{"formula": "Ga DB (As_2O back-bonded) near Al2O3/GaAs(001) with Ga termination", "case": "0.8 Å into the GaAs from interface 1, the upper cation-terminated (001) face of GaAs against Al2O3, total charge 0, reaction: among the atoms of Ga• + HF, a step that breaks As-Ga, Al-O and F-H and forms Al-F", "xc": "DFT (r2SCAN)", "remark": "one path at one site in one model; a more direct path may be much lower; the start is hardly a minimum; only H's modes are counted, with one too many at the saddle; not checked against measurements", "zero-point correction to the forward barrier (with hydrogen) [eV]": -0.020, "zero-point correction to the forward barrier (with deuterium) [eV]": -0.014, "zero-point correction to the reverse barrier (with hydrogen) [eV]": -0.068, "zero-point correction to the reverse barrier (with deuterium) [eV]": -0.048, "zero-point correction to the reaction energy (with hydrogen) [eV]": 0.048, "zero-point correction to the reaction energy (with deuterium) [eV]": 0.034}
{"formula": "SiO2 on Si(110)", "case": "O atom (bonded to 2 Si at 1.61 to 1.62 Å with an angle of 141°; 2.0 Å from the defect's centre; 1.8 Å into the amorphous SiO2 from the interface) at a Si dangling bond (backed by two O and one Si) with added F (charge 0; 1.7 Å into the amorphous SiO2 from the interface) in a stack", "xc": "HSE06 ΔSCF", "remark": "atoms' shifts narrowly missed their lab check; one small model of the interface", "core-level O 1s binding-energy shift (relative to the mean line inside the amorphous SiO2 without the defect) [eV]": -0.42}
{"formula": "bare Al(111)", "case": "surface Al atom (bonded to 9 Al, and to O of the adsorbate; 0.2 Å above the adsorbate-free surface's top heavy atom) beside intact adsorbed Si(OEt)4, coverage 0.91 per nm²", "xc": "RPBE ΔSCF on r2SCAN+rVV10 geometries", "remark": "its lab check passed, but had no case like this", "core-level Al 2p3/2 binding energy (from the Fermi level, calibrated to one measured line) [eV]": 73.08, "core-level Al 2p3/2 binding-energy shift (relative to the substrate's own line) [eV]": 0.43}
{"formula": "AlN (aluminum nitride)", "case": "Si_Al-V_Al complex, charge 0, spin 1, about C1 symmetry, nucleus: N with 3 Al at 1.81 to 1.82 Å, 3.4 Å from the atom with the most spin", "xc": "r2SCAN on HSE06 geometries", "quadrupole coupling eQVzz/h of ¹⁴N [MHz]": 1.15, "net spin on the atom (in its Voronoi cell) [electrons]": 0.214}
{"formula": "monoclinic ZrO2", "sg": "P21/c", "case": "Au on Zr's site, charge -1, atom: O with 1 Au at 1.96 Å and 2 Zr at 2.05 to 2.22 Å, 2.0 Å from the defect", "xc": "DFT (r2SCAN)", "Bader charge of O (ground state) [e]": -1.11, "change in the Bader charge of O (from the perfect crystal) [e]": 0.19}
{"formula": "zinc-blende InP", "sg": "F-43m", "case": "Be on In's site next to N on P's site, charge +2, Cs symmetry, local vibrational mode: the 3rd highest of 9 found about its light atoms, an asymmetric P-Be-P stretch", "xc": "RPBE at r2SCAN's lattice", "harmonic wavenumber (64-site cell, one k-point) [cm-1]": 591}
{"formula": "gas-phase conversion of InF3 to InBrF2 via protonolysis by HBr with release of HF", "xc": "r2SCAN-D4//ωB97X-D3(BJ)", "reaction enthalpy at 298 K [kJ/mol]": -76.9}
{"formula": "the reaction Al(CH3)3F* + PtF5* → Al(CH3)2F* + Pt(CH3)F5* on Pt(111)", "xc": "optB88-vdW//rev-vdW-DF2", "remark": "the same calculation in rev-vdW-DF2 missed its lab check; a bond is so stretched that an adsorbate may be little more than its pieces; a lower minimum lies just before the saddle; only an estimate, as no saddle converged", "activation barrier from the separately adsorbed reactants [eV]": 1.13}
{"formula": "α-Al2O3(0001) slab with a fluorinated surface holding 10.2 F per nm²", "case": "ligand transfer F* + TiCl4 → Cl* + TiFCl3, which hands Cl to a top Al atom (originally bonded to 2 O and 2 F; already with 2 Cl in place of as many F), 1.37 nm^2 surface supercell", "xc": "r2SCAN+rVV10", "remark": "the starting surface has a lower form", "zero-point correction to the adsorption energy before reaction [eV]": 0.03}
{"formula": "monoclinic HfO2", "sg": "P21/c", "case": "Zr on Hf's site next to a vacancy of O, charge -1, spin 1/2, on the O site with 4 Hf at a mean 2.20 Å, about C1 symmetry, nucleus: Hf with 7 O at 2.05 to 2.26 Å, 3.41 Å from the atom with the most spin", "xc": "r2SCAN on HSE06 geometries", "remark": "hardly checked against measurements for such a metal; the orbital term is left out, and may be large; the isotropic part lacks core polarization", "isotropic ¹⁷⁷Hf hyperfine coupling a [MHz]": 6.79, "axial ¹⁷⁷Hf hyperfine coupling b (A∥ = a + 2b) [MHz]": -0.18}
{"formula": "amorphous Ga-Zn oxide (Ga:Zn = 5:1)", "case": "Ga atom (bonded to 4 O; 2.87 Å from the defect) at an O vacancy holding two H (charge +2; as one H on metal and a hydroxyl; the missing O was bonded to 2 Ga and 1 Zn; nearest metals Ga at 1.8 Å, Ga at 2.1 Å, Zn at 2.5 Å, Ga at 2.9 Å and Ga at 3.1 Å)", "xc": "LAK on r2SCAN geometries", "remark": "such values missed their lab check; a learned potential made the glass", "quadrupole coupling C_Q of ⁷¹Ga [MHz]": 12.7}
{"formula": "amorphous Ga-Zn oxide (Ga:Zn = 1:2)", "case": "O atom (bonded to 2 Ga and 1 Zn at 1.83 to 1.96 Å), defect-free, quenched sample 4", "xc": "LAK on r2SCAN geometries", "remark": "such values missed their lab check; a learned potential made the glass", "quadrupole coupling C_Q of ¹⁷O [MHz]": 5.26}